Crystal	Space group	System	Functional	Remark	Result
clean (0001) facet of Ru	-	reaction Hf(OtBu)4 → C16H35HfO4* + H* (by C-H scission; Hf(OtBu)4 = tetrakis(tert-butoxo)hafnium) at a full inhibitor layer of butylphosphonic acid (bound by BuPO3H2 → PC4H10O3* + ½ H2; 5.7 per nm²), supercell area of 1.57 nm²	rev-vdW-DF2//r2SCAN+rVV10	not checked against measurements; a surface atom is drawn up, over an unknown barrier; from a constrained structure, not a true saddle; its electronic state is in doubt; the reference layer relaxed to a lower form	transition-state energy relative to the separated reactants 8.58 eV; ETS − EIS, with the adsorbed state as initial state (IS) 9.25 eV; change in transition-state energy due to the inhibitor (inhibited − uninhibited, most favorable site on each) 10.13 eV
reaction Ni(iPr-amd)* → Ni* + iPr-amd* on Al/Ni-terminated NiAl(110)	-	iPr-amd: N,N'-diisopropylacetamidinate	harmonic transition-state theory on optB88-vdW//rev-vdW-DF2	the same calculation in rev-vdW-DF2 missed its lab check on barriers	log10(k1/s⁻¹), forward step, T = 200 °C 2.2; log10(k1/s⁻¹), forward step, T = 300 °C 4.0; log10(k1/s⁻¹), forward step, T = 400 °C 5.2; common logarithm of the rate constant of the back reaction in s⁻¹ per site, at 300 °C and unit coverages 6.2
α-quartz SiO2	P3221	Cr on Si's site, net spin 3 μB at charge -1 and 4 μB at charge -2, in a metastable form at charge -2	r²SCAN	one charge would lose its carrier to a band; from an extrapolated curve; such values missed their lab check	Franck–Condon energy EFC in final charge state -2, from the ground-state geometry of initial charge state -1 1.36 eV; Huang–Rhys factor S for relaxation in charge state -2 from the geometry of charge state -1 40
BHI2 adsorbed on Mo(321)	-	-	detailed balance with unit sticking on optB88-vdW//rev-vdW-DF2	the same calculation in rev-vdW-DF2 missed its lab check on binding energies; some starts fell apart, so it may be short-lived	log10 of the thermal desorption rate constant k_des in s⁻¹ at 200 °C 2.3; log10 of the thermal desorption rate constant k_des in s⁻¹ at 300 °C 4.8; log10 of the thermal desorption rate constant k_des in s⁻¹ at 400 °C 6.5
HfO₂ (polar orthorhombic, Pca2_1) co-doped with La on 6.25% and Ce on 3.12% of cation sites, with charge-compensating vacancies on 1.56% of the O sublattice	-	mechanically free, single Hf₂₉La₂CeO₆₃ SQS, monodomain, long axis as 1, polarization as 3, sign of P taken from the fluorite reference	HSE06	not checked against measurements	stiffness coefficient C11 329 GPa; stiffness coefficient C22 381 GPa; stiffness coefficient C33 384 GPa; stiffness coefficient C23 128 GPa; stiffness coefficient C13 99 GPa; stiffness coefficient C12 127 GPa
reaction Rh(Me-amd)* → Rh(CH3NC(CH3)NCH2)* + H* on Al/Rh-terminated RhAl(110)	-	Me-amd: N,N'-dimethylacetamidinate	harmonic transition-state theory on optB88-vdW//rev-vdW-DF2	the same calculation in rev-vdW-DF2 missed its lab check on barriers; the barrier may be too low, as DFT didn't follow the whole path	log10(k1/s⁻¹), forward step, T = 200 °C 7.6; log10(k1/s⁻¹), forward step, T = 300 °C 8.7; log10(k1/s⁻¹), forward step, T = 400 °C 9.5; common logarithm of the rate constant of the back reaction in s⁻¹ per site, at 300 °C and unit coverages 6.4
free-standing (101) slab of tetragonal (P42/nmc) ZrO₂ with 5 cation layers	-	hkl in the 3.6 × 3.6 × 5.2 Å cell setting, 2×1 surface supercell, pristine surfaces	r2SCAN+rVV10	not checked against measurements	average metal–oxygen bond distance for surface O bonded to 3 cations 2.24 Å; mean QTAIM charge of surface O with 3 nearest-neighbour cations -1.34 e; average metal–oxygen bond distance for surface O bonded to 4 cations 2.21 Å; mean QTAIM charge of surface O with 4 nearest-neighbour cations -1.34 e
gas-phase reaction TiBr₄ + HCl → TiBr₃Cl + HBr	-	-	ωB97X-D3(BJ)	-	ΔS‡(298 K, 1 bar) relative to separated reactants on the singlet surface -122.2 J/(mol K); ΔZPVE from the separated reactants to the singlet TS -4.0 kJ/mol
c-Ge (Fd-3m) at a substitutional As doping level of 3.4×10²⁰ cm⁻³ (atomic fraction 0.781%)	-	neutral dopants arranged periodically, fixed undoped r2SCAN cell, without spin-orbit interaction, Ec evaluated at L	TASK on r2SCAN geometries	not checked against measurements	undoped-host Γ-valley offset EΓ − Ec -0.077 eV; Gamma-valley energy shift with respect to the CB edge due to doping -0.016 eV; conduction valley offset ΔEΔ from the band edge at k/kX = 0.81 in the undoped crystal 0.439 eV; energy shift upon doping of the conduction valley at 0.81 of the Γ–X distance, measured from the band edge -0.005 eV
low-density amorphous InGaZnO₄ (4.75 g/cm³)	-	Zn atom (bonded to 4 O; 3.07 Å from the defect) at an O vacancy holding two H (charge 0; as two H on metals; the missing O was bonded to 1 In, 1 Ga and 1 Zn; nearest metals Ga at 2.0 Å, Zn at 2.2 Å, In at 2.2 Å, Ga at 3.0 Å and Zn at 3.7 Å)	LAK on r2SCAN geometries	such values missed their lab check; a learned potential made the glass	C_Q(⁶⁷Zn) 29.0 MHz
the gas-phase dissociative ionization e⁻ + Si(vinyl)F3 → SiF3 + C2H3⁺ + 2 e⁻	-	-	B2GP-PLYP-D3(BJ)//ωB97X-D3(BJ)	not checked against measurements	minimum energy thermochemically required for the reaction at 0 K 13.16 eV
3-layer H-phase MoTe₂ with the stacking sequence AbA-CaC-AbA	-	site letters run upward, anions uppercase, external field D/ε0 measured along the upward normal, nuclei fixed, step = V_above − V_below in vacuum once the external field's own potential is taken out	rev-vdW-DF2	not checked against measurements	potential step at an applied field of -2 V/nm -3838.1 mV; potential step at an applied field of -1 V/nm -1918.7 mV; potential step at an applied field of -0.4 V/nm -767.6 mV; potential step at an applied field of 0 V/nm 0.0 mV; potential step at an applied field of 0.4 V/nm 767.6 mV; potential step at an applied field of 1 V/nm 1918.8 mV
antipolar orthorhombic (Pbca) ZrO2 with Sr on 3.12% of the cation sites and compensating vacancies on 1.56% of the O sites	-	clamped to the polar phase's (001) plane at -2% biaxial strain, in its own lowest orientation, one quasi-random Zr31SrO63 cell	GGA-PBEsol	not checked against measurements	shortest lattice parameter of the pseudocubic cell 4.954 Å; pseudocubic lattice parameter bpc, with apc ≤ bpc ≤ cpc 5.161 Å; largest pseudocubic lattice parameter 5.270 Å
reaction SiC* → C* + Si* on Ru/Si-terminated CsCl-type RuSi(110)	-	-	harmonic transition-state theory on optB88-vdW//rev-vdW-DF2	the same calculation in rev-vdW-DF2 missed its lab check on barriers	log10(k1/s⁻¹), forward step, T = 200 °C 5.8; log10(k1/s⁻¹), forward step, T = 300 °C 7.0; log10(k1/s⁻¹), forward step, T = 400 °C 7.9; common logarithm of the rate constant of the back reaction in s⁻¹ per site, at 300 °C and unit coverages 9.6
a-Si₃N₄ surface bearing 4.3 NH₂ groups and 4.3 NH groups per nm²	-	reaction [C2H3O2]* + Ru(acac)3 → acac* + [C2H3O2]Ru(acac)2 (Ru(acac)3 = tris(acetylacetonato)ruthenium) at a full inhibitor layer of acetic acid (bound by AcOH + NH2* → C2H3O2* + NH3; 4.3 per nm²), less one molecule per cell,, supercell area of 1.16 nm²	optB88-vdW//r2SCAN+rVV10	not checked against measurements; its edge-sharing tetrahedra may be unusually reactive; one patch of a glass that a learned potential made; the slab has a lower form	transition-state energy relative to the separated reactants 1.93 eV; ETS − EIS, with the adsorbed state as initial state (IS) 3.48 eV; ΔE, separated reactants → adsorbed products 0.29 eV; reaction energy between isolated reactants and isolated products 0.82 eV
Ge (Fd-3m) with P on 3.12% of the Ge sites (1.4×10²¹ cm⁻³)	-	periodic array of neutral dopants, at the undoped r2SCAN lattice, no spin-orbit coupling, conduction band edge taken at L	TASK on r2SCAN geometries	the same calculation in HSE06 missed its lab check; the band edge that is followed isn't the host's outermost in this method	calculated band gap change of the undoped host at the same electron concentration in a jellium background -0.023 eV